Computed values

compound & symmetry & system & theory & lowest antisite pair formation energy [eV] \\
\hline
Y$_6$MgFe$_2$ & Immm, No. 71 & - & r²SCAN & 0.68 \\
ScSbTe$_3$ & R3m, No. 160 & elements: metals & r²SCAN+rVV10 & -0.06 \\